First-principles data

RhCl(PF3)2* + H* → Rh(PF3)2* + HCl* on Rh(211) predosed to 11.2 H per nm², 1.78 nm² cell | r2SCAN+rVV10//rev-vdW-DF2 (remark: the same calculation in rev-vdW-DF2 missed its lab check on clean surfaces' barriers; the clean surface was searched harder than the layer; only an estimate, as no saddle converged; the slab's lower magnetic state isn't used; a reactant or product has no intact minimum; the clean surface's value is doubtful) | energy of the transition state less that on the clean surface, both relative to the gas: 1.02 eV